Computed values

formula  symmetry  system  method  atomic volume [Å^3/atom]
CsRbNaYCl6  F-43m  -  optB88-vdW  30.3
rhombohedral Sc₄Ag₂ZnAl  #166  -  r2SCAN+SOC  19.6
hexagonal CaInSn  #194  under 1.5 GPa pressure  DFT (r2SCAN)  26.1
trigonal CaTiSeO₆  #163  -  DFT-PBEsol  11.9
orthorhombic ordered CuIn₀.₅Al₀.₅Se₂  #42  -  DFT (r2SCAN)  23.0
orthorhombic TiNiCu₄Al₂  #47  (010) plane strained biaxially by +1%  DFT-PBEsol  12.7
rhombohedral ordered Mg₀.₂Hg₀.₄Zn₀.₄Se  #160  -  r2SCAN+rVV10  25.7
Nb7Ni6  R-3m  +2% uniaxial strain along [1-100]  PET-OMAD-S (machine-learned potential)  14.2